DFT results

Task: estimate the HSE06 + spin-orbit coupling result for AlAs/Al0.375Ga0.625As on GaAs(110).
Answer: electron barrier from the first layer into the second 0.206 eV, hole barrier from the first layer into the second -0.364 eV, theoretical first layer's gap 1.969 eV and theoretical second layer's gap 1.811 eV

Task: estimate the r2SCAN+rVV10 result for the titanium nitride (001)–SrVO3(110) interface.
Answer: spacing 1.96 Å

Task: estimate the r2SCAN+rVV10 result for the silver(111)–molybdenum dioxide (010) interface.
Answer: work of separation 0.76 J/m², work of adhesion (at most twice the metal's surface energy) 0.76 J/m², contact angle 113 degrees and spacing 2.18 Å

Q: What does r2SCAN+rVV10 with HSE06 band edges give for P4/nmm BiOI(001) on Fddd Ag2SeO4(011)?
A: The valence offset (film less substrate) is -0.82 eV.

Task: estimate the r2SCAN result for a solid solution of chlorine in tungsten at a temperature of 600 K.
Answer: free energy of segregation to grain boundaries -2.774 eV, segregation energy at the deepest site -3.255 eV and volume added per dissolved atom 0.544 Å³

Task: estimate the r2SCAN+rVV10 with HSE06 band edges result for indium nitride (11-20) (P63mc) on an AlInP2(100) (P-4m2) [zincblende (110)] substrate.
Answer: valence offset (film less substrate) -1.09 eV and conduction offset (film less substrate) -2.60 eV

Task: estimate the r2SCAN+rVV10 result for lanthanum aluminate (110) (Pm-3m) on top of antimony telluride (0001) (R-3m).
Answer: work of separation 0.37 J/m², shortest distance across 3.18 Å and interface dipole -0.03 eV

Task: estimate the r2SCAN+rVV10 result for NiSi3P4(102) (I-42m) on top of barium antimonate (10-11) (P-31m).
Answer: work of separation 1.35 J/m², shortest distance across 1.58 Å and interface dipole 0.19 eV

Q: What does r2SCAN give for PdIn on InAlP2(110)?
A: The interface energy is 0.76 J/m².

Q: What does r2SCAN+rVV10 give for Pm-3m Sc3InN(100) on Pm-3m ScPt(110)?
A: The work of separation is 2.51 J/m², the shortest distance across is 2.38 Å and the contact potential is -0.29 eV.

Q: What does r2SCAN+rVV10 with HSE06 band edges give for the sodium(110)–Si-ended lanthanum oxyorthosilicate (010) interface?
A: The electron barrier is 0.97 eV.

Task: estimate the r2SCAN+rVV10 result for the iridium(111)–ceria(111) interface.
Answer: spacing 2.01 Å

Q: What does r2SCAN+rVV10 give for barium metaniobate (010) (C2221) on top of copper germanium sulfide (010) (Cc)?
A: The work of separation is 0.75 J/m², the shortest distance across is 1.84 Å and the interface dipole is -1.38 eV.

Q: What does r2SCAN give for the nickel antimonide/gallium arsenide (001) interface?
A: The interface energy is 0.91 J/m².

Task: estimate the r2SCAN+rVV10 result for vanadium dihydride (110) (Fm-3m) on top of silver subfluoride (01-11) (P-3m1).
Answer: work of separation 1.89 J/m², shortest distance across 1.98 Å and contact potential -0.80 eV

Task: estimate the HSE06 result for interstitial F at the NiSi(212)/Si(001) interface (sheet concentration of 1.69×10¹⁴ atoms/cm²) (remark: another sort of site lies lower; a lone dopant may differ; an idealized interface; the same calculation in r2SCAN failed its lab check).
Answer: shift of the electron barrier (doped less clean) 0.12 eV

Task: estimate the r2SCAN+rVV10 result for SrZnF4(112) (I41/a) on top of cadmium selenide (11-20) (P63mc).
Answer: work of separation 0.61 J/m², shortest distance across 2.28 Å and interface dipole 0.19 eV

Q: What does r2SCAN+rVV10 give for silver indium selenide (103) (I-42d) on a silver aluminum selenide (103) (I-42d) substrate (remark: not checked against measurements)?
A: The valence offset (film less substrate) is 0.29 eV and the conduction offset (film less substrate) is -1.14 eV.

Q: What does r2SCAN+rVV10 give for yttrium disilicide (001) (I41/amd) on top of cesium chloride (110) (Pm-3m)?
A: The shortest distance across is 3.26 Å and the interface dipole is 0.81 eV.

Q: What does r2SCAN+rVV10 give for strontium cyanamide (01-12) (R-3m) on top of indium antimonide (110) (F-43m)?
A: The work of separation is 0.37 J/m², the shortest distance across is 2.28 Å and the interface dipole is -0.81 eV.

Q: What does HSE06 + spin-orbit coupling give for the In0.1875Ga0.8125As0.1875Sb0.8125/In0.125Al0.875As0.3125Sb0.6875 heterojunction grown on GaSb(001)?
A: The electron barrier from the first layer into the second is 0.648 eV, the hole barrier from the first layer into the second is 0.423 eV, the theoretical first layer's gap is 0.344 eV and the theoretical second layer's gap is 1.414 eV.

Task: estimate the r2SCAN+rVV10 result for the Cu3Au(111)–rhenium trioxide (110) interface.
Answer: spacing 1.33 Å

Task: estimate the r2SCAN+rVV10 with HSE06 band edges result for a bilayer with tungsten diselenide on top of hafnium nitride chloride (remark: this method failed a lab check: barrier for holes).
Answer: hole barrier from the lower sheet into the upper -2.244 eV

Task: estimate the r2SCAN+rVV10 result for Fm-3m PbTe(100) on R-3m YOF(0001).
Answer: work of separation 0.31 J/m², shortest distance across 2.92 Å and interface dipole 0.09 eV